First-principles data

With harmonic transition-state theory on optB88-vdW//rev-vdW-DF2, we obtain for the reaction Hdmpd* → dmpd* + H* on Ru(0001) (Hdmpd: 2,4-dimethyl-1,3-pentadiene, dmpd: 2,4-dimethylpentadienyl) (remark: the same calculation in rev-vdW-DF2 missed its lab check on barriers) a log10(kf/s⁻¹) at 200 °C of 8.5, a log10(kf/s⁻¹) at 300 °C of 9.3, a log10(kf/s⁻¹) at 400 °C of 9.8, a log10 of the reverse rate coefficient in s⁻¹ per surface site at 300 °C, for unit coverages of the reacting species of 4.7 and a reactive sticking coefficient at 300 °C (log10) of 0.0.